Relaxed structures from a DFT study of interstitial O near the interface of amorphous Al2O3 on amorphous InGa3Zn2O8

They can include metastable forms and reference structures, such as a clean host or a free molecule. Learned potentials proposed many of the starting structures, and made any amorphous part.

A periodic cell (Al52Ga30In10O159Zn20, charge -1, net moment 1 μB), relaxed in HSE06:
271
Lattice="11 0 0 0 11 0 0 0 25.3497" pbc="T T T"
Ga 8.392 3.942 0.193
O 7.873 9.365 0.217
O 0.296 9.9 0.273
In 2.553 3.9 0.367
Zn 7.556 0.324 0.694
Zn 3.607 0.672 0.68
O 5.607 7.184 0.677
Ga 5.555 5.246 0.947
Ga 9.592 9.095 0.916
Ga 3.454 7.33 1.002
O 3.692 5.456 1.126
O 8.947 5.506 1.101
O 5.777 3.2 1.186
In 10.977 6.196 1.233
O 1.521 7.715 1.187
O 9.044 2.858 1.536
Zn 10.989 2.893 1.633
O 0.353 0.998 1.734
O 2.958 2.312 1.653
O 3.29 10.13 1.778
Zn 1.445 9.706 1.899
O 8.987 10.561 2.118
O 6.27 0.382 2.161
O 9.873 7.813 2.314
O 0.729 4.514 2.358
Ga 6.043 2.124 2.617
Zn 8.284 6.417 2.721
O 5.975 5.54 2.788
O 3.929 7.804 2.771
Ga 10.282 0.405 3.137
O 7.236 8.011 3.065
Zn 8.767 3.628 3.241
Ga 2.803 2.042 3.438
Ga 5.608 7.312 3.375
In 7.26 10.023 3.423
Ga 3.839 9.909 3.504
O 0.379 9.868 3.593
O 4.628 2.567 3.84
Zn 4.713 4.592 3.845
O 7.313 2.485 3.874
O 0.917 6.766 3.933
Ga 10.684 8.13 3.954
O 2.852 0.397 4.149
Ga 1.254 4.853 4.096
O 8.708 5.231 4.22
O 9.97 1.85 4.284
Zn 2.759 7.212 4.313
O 5.426 9.759 4.383
O 1.779 3.013 4.562
O 3.099 5.289 4.693
O 8.556 10.688 4.91
O 2.989 8.965 5.048
Ga 8.217 1.521 5.21
O 5.196 7.252 5.201
Zn 1.609 10.384 5.173
Ga 5.327 2.486 5.601
O 5.804 4.287 5.59
O 9.976 8.078 5.615
O 0.467 4.692 5.811
Zn 10.612 2.907 5.888
O 6.513 1.191 6.018
Ga 4.686 8.896 6.049
In 7.741 4.924 6.06
Zn 4.625 5.856 6.322
O 8.653 2.911 6.444
Zn 10.653 6.338 6.511
In 2.317 3.842 6.595
In 8.898 9.533 6.665
O 0.489 10.373 6.667
O 3.946 2.5 6.804
O 4.504 10.495 7.043
O 6.865 9.162 7.156
O 9.027 5.817 7.3
O 1.177 7.093 7.445
Ga 6.314 10.923 7.396
O 0.841 2.495 7.462
O 6.165 6.073 7.623
O 3.506 5.169 7.739
Ga 0.628 8.779 7.682
O 8.506 0.382 7.823
O 4.151 8.055 7.782
Zn 1.337 0.592 7.931
Ga 4.32 1.868 8.516
In 7.893 2.399 8.475
O 9.93 8.979 8.459
O 6.036 1.229 8.708
O 6.875 4.239 8.705
Zn 2.72 6.867 8.701
Ga 3.689 9.889 8.699
O 1.862 9.468 8.826
O 3.01 0.721 8.938
Ga 5.112 4.885 8.91
In 6.052 7.942 8.929
Zn 8.688 5.436 9.13
Ga 0.201 2.798 9.22
O 9.524 3.486 9.403
O 10.96 0.874 9.589
O 4.336 3.326 9.65
Ga 9.203 10.976 9.572
O 1.478 4.008 9.827
O 7.672 7.075 9.843
O 5.188 9.664 9.756
O 4.76 6.354 9.984
Ga 9.182 8.232 10.072
O 7.972 9.732 10.157
O 8.146 1.353 10.405
Zn 1.035 10.333 10.437
O 9.918 6.486 10.459
Zn 6.432 10.964 10.624
O 2.022 6.928 10.652
Ga 2.945 3.433 10.849
In 0.559 5.514 11.13
O 10.375 9.46 11.108
O 2.669 9.8 11.275
O 2.433 1.87 11.606
In 9.122 2.612 11.675
Zn 7.963 6.289 11.737
Ga 4.521 6.353 11.807
O 10.92 3.599 11.945
O 5.367 0.918 12.009
Ga 2.207 8.217 11.988
O 3.592 4.698 12.055
Zn 3.561 0.246 12.158
O 8.187 4.431 12.197
O 6.172 6.903 12.404
O 10.313 1.156 12.871
Ga 1.114 1.539 12.86
O 8.585 7.899 12.886
Ga 10.031 9.082 12.884
O 3.585 7.471 12.992
O 0.762 8.297 13.205
O 0.582 5.639 13.303
Ga 6.172 1.78 13.372
O 2.001 0.074 13.516
Ga 6.83 8.243 13.528
O 8.018 2.066 13.632
O 5.989 3.598 13.704
Al 0.034 4.037 13.667
Zn 4.129 4.103 13.765
O 6.652 10.021 13.803
Al 7.814 4.025 13.868
O 1.274 2.877 14.095
Al 0.737 6.979 14.379
O 9.779 10.016 14.458
Ga 9.471 0.93 14.594
O 9.559 3.967 14.625
O 7.549 5.567 14.817
Al 3.801 7.471 14.832
O 4.275 5.678 15.028
O 5.56 1.326 15.123
O 5.836 7.595 15.088
O 3.403 9.257 15.113
Al 2.059 10.451 15.124
O 2.166 6.722 15.3
Al 6.532 10.827 15.325
O 10.368 7.24 15.419
O 3.349 3.398 15.505
Al 5.937 5.772 15.631
Al 8.788 6.478 15.8
O 8.122 0.35 15.931
O 10.59 1.877 15.934
Al 1.486 2.49 15.857
Al 2.642 5.081 15.914
O 2.336 0.935 16.048
Al 10.014 8.983 15.957
O 8.316 8.218 16.091
O 0.745 9.635 16.057
Al 4.866 2.67 16.152
O 0.932 4.261 16.186
Al 9.899 3.535 16.415
O 5.889 4.108 16.496
O 5.795 9.793 16.521
Al 6.641 8.206 16.733
Al 4.131 9.347 16.731
O 8.184 2.844 16.977
O 9.074 5.144 16.961
O 4.168 7.637 17.029
O 6.803 6.362 17.17
Al 7.407 4.387 17.378
Al 8.087 1.184 17.491
O 4.43 1.926 17.656
O 2.769 5.291 17.653
O 2.993 10.187 17.66
O 1.662 2.501 17.824
Al 1.244 9.608 17.776
Al 2.802 1.011 17.913
O 10.304 9.093 18.117
O 10.417 3.44 18.237
Al 1.283 4.33 18.212
Al 2.995 6.97 18.16
O 1.527 7.942 18.236
O 6.655 0.596 18.338
O 9.48 0.795 18.503
O 6.951 8.523 18.463
O 0.999 0.174 18.612
Al 0.049 1.784 18.556
O 0.235 5.724 18.578
Al 7.366 6.825 18.931
Al 10.873 7.421 18.948
Al 9.589 5.045 18.952
O 7.612 4.771 19.094
O 9.11 6.851 19.08
Al 5.256 1.535 19.205
Al 9.585 10.227 19.35
Al 6.498 10.047 19.387
O 3.531 0.918 19.666
O 4.847 9.345 19.667
O 3.58 6.813 19.798
O 1.974 4.248 20.032
O 6.073 2.901 20.123
O 6.077 6.437 20.091
O 8.084 10.051 20.224
O 0.581 1.87 20.276
Al 1.093 0.129 20.49
Al 6.252 4.693 20.513
O 5.848 0.455 20.627
O 2.215 9.73 20.599
O 9.888 4.7 20.683
O 0.303 7.484 20.671
Al 5.023 7.824 20.653
Al 3.889 10.455 20.676
Al 3.038 5.477 20.786
O 10.549 10.304 20.79
Al 1.421 3.043 21.21
O 4.47 4.586 21.363
Al 6.682 1.816 21.47
Al 0.162 5.816 21.527
Al 1.844 8.134 21.531
O 6.369 8.574 21.622
O 1.921 6.241 21.915
O 3.702 8.213 21.895
Al 7.722 9.565 21.891
O 8.354 2.34 21.966
O 7.285 4.873 22.027
Al 8.966 4.206 22.133
O 2.785 2.436 22.235
O 1.117 0.371 22.289
O 0.545 3.99 22.381
O 4.025 10.935 22.476
Al 4.235 3.374 22.629
Al 10.736 10.16 22.599
O 9.206 9.05 22.726
O 5.726 2.446 22.83
O 9.904 6.032 22.772
O 7.22 0.091 22.853
Al 2.587 0.817 23.038
O 0.921 8.805 23.04
Al 6.666 5.773 23.43
O 5.098 6.398 23.403
Al 8.541 1.357 23.456
Al 9.351 7.467 23.546
Al 4.308 7.916 23.491
Al 5.484 10.815 23.512
O 10.042 0.475 23.874
O 9.346 3.762 23.916
Al 0.109 3.973 24.045
O 7.675 7.111 24.027
O 5.474 9.156 24.141
O 4.125 3.49 24.386
O 2.981 8.022 24.649
O 2.175 0.55 24.695
O 7.59 1.915 24.85
Al 5.777 2.599 24.754
O 6.71 4.588 24.815
Al 1.148 8.39 24.785
O 5.177 0.873 24.888
O 0.596 2.596 25.042
O 0.977 5.15 25.012
O 10.358 7.711 24.988
Al 6.667 8.195 25.047
Al 0.461 0.754 25.214

A periodic cell (Al52Ga30In10O159Zn20, charge -2), relaxed in HSE06:
271
Lattice="11 0 0 0 11 0 0 0 25.3497" pbc="T T T"
Ga 8.372 3.996 0.224
O 7.856 9.374 0.199
O 0.26 9.91 0.261
In 2.509 3.903 0.391
Zn 7.545 0.327 0.722
Zn 3.576 0.689 0.672
O 5.585 7.184 0.658
Ga 5.517 5.245 0.947
Ga 9.561 9.099 0.927
Ga 3.413 7.34 0.975
O 3.659 5.472 1.094
O 8.928 5.548 1.137
O 5.748 3.198 1.184
O 1.491 7.733 1.171
In 10.967 6.209 1.277
O 8.978 2.907 1.577
O 0.294 0.992 1.731
O 2.935 2.31 1.655
Zn 10.921 2.883 1.663
O 3.242 10.133 1.732
Zn 1.393 9.739 1.899
O 8.942 10.567 2.122
O 6.237 0.37 2.168
O 0.728 4.484 2.341
O 9.842 7.831 2.326
Ga 6.015 2.117 2.614
O 3.896 7.829 2.722
O 5.943 5.542 2.774
Zn 8.263 6.435 2.787
O 7.194 8.035 3.047
Ga 10.229 0.408 3.162
Zn 8.7 3.674 3.304
Ga 5.569 7.319 3.33
Ga 2.799 2.038 3.445
Ga 3.789 9.893 3.456
In 7.222 10.036 3.478
O 0.335 9.875 3.592
O 4.617 2.547 3.845
O 7.283 2.46 3.877
Zn 4.732 4.594 3.903
O 0.872 6.739 3.856
Ga 10.667 8.125 3.972
O 2.806 0.374 4.113
Ga 1.242 4.816 4.09
O 9.961 1.885 4.279
O 8.611 5.261 4.305
Zn 2.732 7.166 4.255
O 5.359 9.757 4.372
O 1.769 2.981 4.575
O 3.06 5.262 4.622
O 8.591 10.706 4.904
O 2.885 8.942 4.973
O 5.069 7.244 5.123
Ga 8.225 1.539 5.211
Zn 1.56 10.4 5.168
Ga 5.345 2.456 5.603
O 5.792 4.251 5.602
O 9.968 8.071 5.629
O 0.468 4.685 5.801
O 6.525 1.137 6.01
Zn 10.567 2.945 5.959
Ga 4.523 8.854 5.99
In 7.669 4.984 6.221
Zn 4.646 5.905 6.383
O 8.635 2.89 6.467
Zn 10.662 6.331 6.536
In 2.343 3.808 6.579
In 9.008 9.622 6.722
O 0.496 10.328 6.7
O 3.963 2.425 6.801
O 4.426 10.446 6.984
O 6.963 9.196 7.154
Ga 6.204 10.846 7.328
O 9.121 5.707 7.391
O 1.234 7.051 7.424
O 0.865 2.478 7.475
O 6.175 6.068 7.569
O 3.515 5.104 7.717
O 4.082 8.046 7.73
Ga 0.682 8.72 7.718
O 8.809 0.382 7.958
Zn 1.353 0.567 7.963
O 9.976 8.826 8.449
Ga 4.371 1.848 8.529
In 7.978 2.264 8.526
O 6.068 1.107 8.689
Zn 2.775 6.744 8.683
Ga 3.692 9.836 8.696
In 6.079 7.86 8.78
O 7.014 4.031 8.882
Ga 5.343 4.857 8.864
O 1.863 9.478 8.861
O 3.062 0.692 8.954
Zn 8.628 5.298 9.184
Ga 0.289 2.777 9.254
O 9.604 3.407 9.497
O 4.419 3.326 9.617
O 0.094 0.903 9.69
O 5.226 9.576 9.682
O 1.54 4.025 9.836
O 7.656 6.988 9.816
Ga 9.314 10.909 9.764
O 4.788 6.303 9.936
Ga 9.145 8.147 9.993
O 7.994 9.646 10.159
O 8.187 1.257 10.509
Zn 1.136 10.391 10.485
O 9.907 6.485 10.554
O 2.041 6.922 10.635
Zn 6.449 10.885 10.573
Ga 3.037 3.464 10.813
In 0.586 5.508 11.124
O 10.382 9.602 11.07
O 2.753 9.793 11.291
O 2.517 1.922 11.634
In 9.165 2.638 11.645
Zn 8.015 6.291 11.739
Ga 4.578 6.355 11.758
O 5.416 0.886 11.992
O 10.98 3.601 11.966
O 3.646 4.715 12.046
Ga 2.245 8.206 11.96
Zn 3.598 0.271 12.169
O 8.228 4.429 12.218
O 6.212 6.897 12.405
Ga 1.144 1.598 12.835
Ga 10.038 9.126 12.83
O 10.344 1.197 12.881
O 8.614 7.918 12.897
O 3.622 7.464 12.965
O 0.769 8.318 13.156
Ga 6.206 1.769 13.349
O 0.6 5.657 13.305
O 2.007 0.108 13.499
Ga 6.853 8.251 13.512
O 8.04 2.071 13.665
O 6.007 3.587 13.699
Al 0.054 4.059 13.678
Zn 4.149 4.109 13.755
O 6.668 10.024 13.809
Al 7.833 4.014 13.875
O 1.292 2.9 14.113
Al 0.748 7.013 14.352
O 9.786 10.038 14.426
Ga 9.486 0.954 14.583
O 9.58 3.989 14.639
O 7.558 5.566 14.82
Al 3.817 7.478 14.796
O 4.282 5.686 15.027
O 5.573 1.329 15.114
O 5.842 7.602 15.079
O 3.401 9.264 15.096
Al 2.059 10.47 15.101
O 2.177 6.743 15.279
Al 6.547 10.836 15.325
O 10.38 7.259 15.4
O 3.361 3.412 15.507
Al 5.944 5.781 15.624
Al 8.806 6.484 15.782
O 8.14 0.346 15.939
Al 1.497 2.505 15.862
Al 2.651 5.099 15.907
Al 10.009 9.002 15.913
O 2.341 0.944 16.043
O 10.601 1.891 15.95
O 0.741 9.653 16.041
Al 4.878 2.674 16.139
O 8.322 8.222 16.084
O 0.943 4.279 16.197
Al 9.909 3.55 16.419
O 5.896 4.114 16.491
O 5.795 9.803 16.514
Al 6.639 8.213 16.724
Al 4.129 9.356 16.714
O 8.191 2.857 16.977
O 9.079 5.163 16.963
O 4.179 7.653 17.037
O 6.797 6.371 17.169
Al 7.411 4.402 17.372
Al 8.093 1.196 17.487
O 4.437 1.933 17.646
O 2.772 5.311 17.649
O 2.993 10.193 17.65
O 1.671 2.514 17.824
Al 1.238 9.621 17.763
Al 2.807 1.018 17.905
O 10.309 9.107 18.124
O 10.423 3.456 18.238
Al 1.282 4.348 18.204
Al 3 6.988 18.157
O 1.528 7.955 18.225
O 6.658 0.608 18.335
O 9.48 0.808 18.507
Al 0.052 1.795 18.544
O 6.95 8.535 18.455
O 1.002 0.187 18.603
O 0.232 5.742 18.576
Al 7.361 6.836 18.926
Al 10.871 7.44 18.941
Al 9.587 5.061 18.951
O 7.61 4.784 19.09
O 9.106 6.866 19.082
Al 5.257 1.548 19.2
Al 9.578 10.237 19.348
Al 6.493 10.058 19.378
O 3.532 0.928 19.657
O 4.844 9.357 19.667
O 3.571 6.824 19.8
O 1.956 4.264 20.036
O 6.069 2.915 20.121
O 6.068 6.447 20.084
O 8.075 10.06 20.221
O 0.575 1.882 20.268
Al 1.083 0.141 20.484
Al 6.244 4.705 20.511
O 5.843 0.47 20.622
O 2.208 9.744 20.593
O 9.88 4.712 20.681
O 0.3 7.499 20.665
Al 5.014 7.833 20.652
Al 3.882 10.468 20.672
Al 3.025 5.488 20.787
O 10.54 10.316 20.787
Al 1.395 3.059 21.215
O 4.455 4.593 21.359
Al 6.668 1.832 21.475
Al 0.147 5.834 21.524
Al 1.833 8.15 21.531
O 6.36 8.579 21.62
O 1.907 6.251 21.917
O 3.689 8.229 21.89
Al 7.707 9.576 21.888
O 8.34 2.355 21.982
O 7.273 4.887 22.026
Al 8.96 4.232 22.145
O 2.766 2.454 22.231
O 1.105 0.384 22.28
O 0.511 3.994 22.392
O 4.009 10.951 22.47
Al 4.215 3.391 22.638
Al 10.72 10.176 22.597
O 9.19 9.063 22.72
O 7.196 0.099 22.847
O 5.708 2.465 22.832
O 9.881 6.055 22.756
Al 2.57 0.835 23.036
O 0.901 8.819 23.033
Al 6.646 5.779 23.433
O 5.077 6.4 23.378
Al 8.512 1.357 23.465
Al 9.329 7.482 23.548
Al 4.29 7.919 23.486
Al 5.463 10.819 23.514
O 10.023 0.488 23.861
O 9.315 3.808 23.938
O 7.654 7.119 24.022
Al 0.081 3.989 24.064
O 5.454 9.159 24.135
O 4.095 3.495 24.394
O 2.949 8.027 24.626
O 2.14 0.573 24.687
Al 5.757 2.602 24.761
O 6.688 4.599 24.822
Al 1.112 8.398 24.783
O 5.144 0.88 24.88
O 7.566 1.904 24.859
O 0.947 5.168 25.021
O 10.332 7.717 24.988
Al 6.649 8.202 25.048
O 0.551 2.608 25.057
Al 0.428 0.766 25.218

A periodic cell (Al52Ga30In10O158Zn20), relaxed in r2SCAN:
270
Lattice="11 0 0 0 11 0 0 0 25.3497" pbc="T T T"
Ga 8.362 3.901 0.243
O 7.872 9.383 0.219
O 0.268 9.919 0.287
In 2.498 3.905 0.427
Zn 7.569 0.331 0.717
Zn 3.603 0.693 0.669
Ga 5.54 5.212 0.925
O 5.734 7.184 0.863
Ga 9.576 9.095 0.938
Ga 3.308 7.325 1.025
O 3.681 5.486 1.124
O 5.765 3.159 1.195
O 8.914 5.47 1.171
In 10.932 6.18 1.212
O 1.448 7.741 1.203
O 8.961 2.826 1.638
O 2.961 2.296 1.667
Zn 10.909 2.879 1.72
O 0.343 0.992 1.78
O 3.264 10.193 1.806
Zn 1.42 9.779 1.914
O 8.975 10.557 2.148
O 6.251 0.331 2.16
O 0.77 4.492 2.319
O 9.848 7.787 2.32
Ga 6.011 2.073 2.618
O 3.897 7.858 2.728
O 5.999 5.434 2.766
Zn 8.304 6.401 2.828
Ga 5.61 7.247 3.091
Ga 10.265 0.39 3.19
O 7.246 8.01 3.161
Zn 8.644 3.655 3.318
Ga 2.784 1.993 3.442
Ga 3.808 9.924 3.529
In 7.257 10.023 3.47
O 0.368 9.843 3.621
O 4.612 2.506 3.852
Zn 4.742 4.54 3.857
O 0.99 6.744 3.903
Ga 10.73 8.074 3.926
O 7.23 2.417 3.963
Ga 1.273 4.835 4.075
O 2.791 0.376 4.225
O 9.962 1.862 4.311
O 8.639 5.216 4.347
Zn 2.839 7.189 4.333
O 1.75 2.978 4.542
O 5.397 9.96 4.493
O 3.115 5.234 4.661
O 8.617 10.681 4.932
O 5.156 7.219 5.003
O 3.027 8.96 5.062
Zn 1.578 10.297 5.224
Ga 8.255 1.518 5.262
Ga 5.424 2.433 5.571
O 5.789 4.251 5.62
O 9.984 7.937 5.566
O 0.493 4.67 5.804
Zn 10.599 2.936 5.909
Ga 4.868 8.826 5.917
O 6.559 1.122 6.138
Zn 4.61 5.872 6.245
In 7.64 5.011 6.258
O 8.682 2.878 6.52
In 2.381 3.732 6.516
Zn 10.667 6.271 6.516
In 9.075 9.482 6.612
O 0.417 10.208 6.702
O 4.011 2.362 6.76
O 6.846 9.197 7.025
O 9.085 5.795 7.407
O 0.892 2.418 7.46
O 6.032 6.208 7.539
O 1.238 6.97 7.502
O 4.241 8.714 7.648
Ga 6.768 10.931 7.56
O 3.501 5.106 7.667
Ga 0.646 8.628 7.792
O 8.62 0.326 7.907
Zn 1.308 0.479 7.942
O 9.894 8.78 8.432
Ga 4.397 1.821 8.495
In 7.999 2.383 8.574
O 3.143 0.541 8.703
O 6.955 4.124 8.713
O 6.039 1.032 8.819
Ga 5.246 4.906 8.773
In 5.995 7.929 8.821
Zn 2.542 6.389 8.859
O 1.705 9.485 8.959
Ga 0.285 2.805 9.205
Zn 8.633 5.37 9.201
Ga 3.55 9.762 9.165
O 9.618 3.483 9.512
O 0.007 0.901 9.615
O 4.376 3.317 9.562
O 1.509 4.096 9.805
O 7.568 7.003 9.821
Ga 9.247 10.926 9.782
O 4.598 6.335 9.872
Ga 9.054 8.162 10.006
O 5.148 9.466 10.012
O 7.869 9.684 10.025
O 8.18 1.312 10.488
O 9.841 6.499 10.54
Zn 0.987 10.425 10.561
O 1.915 6.91 10.668
Zn 6.382 10.872 10.698
Ga 2.998 3.452 10.784
O 10.239 9.631 11.057
In 0.469 5.474 11.213
O 2.721 9.822 11.192
O 2.414 1.837 11.424
In 9.185 2.645 11.704
Zn 7.946 6.291 11.737
Ga 4.509 6.366 11.73
Ga 2.182 8.229 11.941
O 5.34 0.955 11.987
O 3.605 4.699 12.018
O 0.005 3.578 12.081
Zn 3.561 0.287 12.21
O 8.198 4.445 12.169
O 6.146 6.893 12.369
Ga 1.087 1.6 12.726
O 10.31 1.099 12.82
O 8.541 7.956 12.828
O 3.571 7.502 12.924
Ga 9.96 9.164 12.855
O 0.71 8.368 13.12
Ga 6.176 1.82 13.343
O 0.59 5.691 13.333
O 1.98 0.088 13.414
Ga 6.783 8.271 13.477
O 8.023 2.082 13.625
O 5.992 3.638 13.67
Zn 4.12 4.117 13.74
O 6.629 10.059 13.745
Al 7.826 4.058 13.848
Al 0.169 4.084 13.881
O 1.39 2.805 14.03
Al 0.72 7.075 14.355
O 9.745 10.048 14.453
Ga 9.466 0.959 14.576
O 9.542 3.976 14.606
O 7.541 5.614 14.777
Al 3.797 7.513 14.767
O 4.247 5.711 14.979
O 5.803 7.63 15.042
Al 2.045 10.489 15.049
O 5.547 1.359 15.092
O 3.399 9.302 15.058
O 2.159 6.817 15.267
Al 6.521 10.857 15.284
O 10.354 7.296 15.404
O 3.344 3.438 15.5
Al 5.918 5.802 15.588
Al 1.535 2.511 15.799
Al 2.597 5.138 15.846
Al 8.777 6.519 15.772
O 8.105 0.375 15.917
O 10.596 1.904 15.905
O 0.875 4.313 15.858
O 2.354 0.944 16.008
Al 9.985 9.031 15.969
O 0.744 9.672 16.006
Al 4.86 2.701 16.129
O 8.285 8.253 16.065
Al 9.866 3.56 16.385
O 5.879 4.141 16.459
O 5.78 9.829 16.484
Al 6.613 8.238 16.71
Al 4.115 9.381 16.687
O 9.058 5.183 16.939
O 8.17 2.877 16.971
O 4.16 7.672 17.016
O 6.772 6.395 17.144
Al 7.384 4.427 17.362
Al 8.063 1.212 17.474
O 4.421 1.965 17.637
O 2.684 5.318 17.596
O 1.663 2.581 17.744
Al 1.249 9.649 17.727
O 3.003 10.213 17.653
Al 2.799 1.041 17.883
Al 2.973 6.997 18.131
O 10.278 9.142 18.067
O 10.439 3.487 18.188
O 1.506 7.981 18.204
O 6.633 0.633 18.33
Al 1.302 4.351 18.326
O 6.933 8.564 18.44
O 9.463 0.828 18.485
Al 0.036 1.811 18.503
O 1.011 0.224 18.559
O 0.233 5.751 18.581
Al 9.57 5.083 18.931
Al 7.346 6.864 18.91
Al 10.863 7.463 18.923
O 9.098 6.895 19.05
O 7.6 4.811 19.078
Al 5.237 1.589 19.197
Al 9.551 10.253 19.333
Al 6.477 10.086 19.36
O 3.503 0.97 19.653
O 4.842 9.373 19.688
O 3.548 6.822 19.774
O 6.049 2.949 20.125
O 1.986 4.253 20.061
O 6.059 6.475 20.08
O 0.582 1.908 20.222
O 8.052 10.07 20.223
Al 1.096 0.162 20.456
Al 6.246 4.735 20.519
O 5.811 0.498 20.623
O 2.227 9.761 20.599
O 9.87 4.73 20.66
O 0.287 7.531 20.652
Al 5.001 7.85 20.657
Al 3.897 10.521 20.67
Al 3.026 5.514 20.814
O 10.547 10.332 20.753
Al 1.394 3.04 21.237
O 4.463 4.651 21.413
Al 6.652 1.857 21.479
Al 0.12 5.862 21.507
Al 1.829 8.166 21.53
O 6.336 8.569 21.676
O 1.87 6.252 21.919
O 3.684 8.158 21.917
Al 7.695 9.572 21.893
O 8.335 2.358 21.979
O 7.276 4.904 22.032
Al 8.971 4.236 22.146
O 1.105 0.423 22.258
O 2.778 2.463 22.25
O 0.469 3.962 22.388
O 4.012 10.932 22.489
Al 10.723 10.197 22.576
Al 4.211 3.421 22.67
O 9.866 6.058 22.75
O 9.195 9.072 22.707
O 5.708 2.49 22.845
O 7.191 0.092 22.863
Al 2.574 0.833 23.043
O 0.91 8.848 23.034
Al 8.518 1.351 23.458
Al 6.661 5.77 23.46
Al 9.321 7.491 23.539
Al 4.282 7.908 23.525
Al 5.467 10.781 23.539
O 5.085 6.391 23.578
O 10.034 0.49 23.867
O 9.314 3.806 23.954
Al 0.082 3.973 24.069
O 7.663 7.114 24.051
O 5.445 9.134 24.203
O 4.094 3.497 24.432
O 2.146 0.569 24.7
O 2.937 8.036 24.667
Al 5.76 2.597 24.763
O 6.695 4.561 24.826
Al 1.103 8.418 24.785
O 5.167 0.87 24.889
O 7.591 1.916 24.87
O 0.967 5.182 24.984
O 10.331 7.721 24.981
O 0.54 2.613 25.104
Al 6.667 8.186 25.097
Al 0.435 0.772 25.238
